Compound	System	Theory	Remark	Log10 of the prefactor of the reaction from the adsorbed state in s⁻¹ (250 °C)	Log10 of the rate constant of the reaction from the adsorbed state in s⁻¹ (250 °C)
amorphous HfO2 with 6.7 OH per nm²	reaction Hf(NMe2)4 → HfC8H24N4(H)* (in which the surface's O-H bond parts, with what it took from the surface in brackets; Hf(NMe2)4 = tetrakis(dimethylamido)hafnium) at a full inhibitor layer of dichlorodimethylsilane (bound by SiMe2Cl2 + H* → SiC2H6Cl* + HCl; 3.3 per nm²), less one molecule per cell,, 1.19 nm² cell, gas at 10 Pa	transition-state theory on r2SCAN+rVV10	not checked against measurements; one patch of a glass that a learned potential made; with estimated vibrations	9.9	2.6
clean Ru(0001)	reaction Ru(tmm)(CO)3 → C7H5O3Ru* + H* (by C-H scission; Ru(tmm)(CO)3 = tricarbonyl(trimethylenemethane)ruthenium) at a full inhibitor layer of FC6H4NH2 (bound by FC6H4NH2 → C6H5NF* + ½ H2; 2.5 per nm²), less one molecule per cell,, 1.57 nm² surface unit cell, gas-phase pressure of 10 Pa	transition-state theory on r2SCAN+rVV10	not checked against measurements; from a constrained structure, not a true saddle; the rate leaves out the wait in a deeper state, so may be far too fast; the top may be a constrained point on the way into the layer; with estimated vibrations	12.7	7.8
clean W(110)	reaction AlEt3 → C6H14Al* + H* (by C-H scission; AlEt3 = triethylaluminium) at a full inhibitor layer of aniline (bound by aniline → C6H6N* + ½ H2; 2.7 per nm²), 1.48 nm² surface unit cell, gas-phase pressure of 10 Pa	transition-state theory on r2SCAN+rVV10	not checked against measurements; an unconfirmed saddle; the inhibitors move aside, over an unknown barrier; with estimated vibrations	13.0	-2.7
clean Cu(111)	reaction Ru(tmm)(CO)3 → Ru(tmm)(CO)2* + CO* (Ru(tmm)(CO)3 = tricarbonyl(trimethylenemethane)ruthenium) at a full inhibitor layer of butanoic acid (bound by nPrCOOH → C4H7O2* + ½ H2; 6.1 per nm²), 1.48 nm² surface unit cell, gas-phase pressure of 10 Pa	transition-state theory on r2SCAN+rVV10	not checked against measurements; a higher saddle may lie on the way; a surface atom is drawn up, over an unknown barrier; an unconfirmed saddle; the inhibitors move aside, over an unknown barrier; with estimated vibrations	12.6	-16.8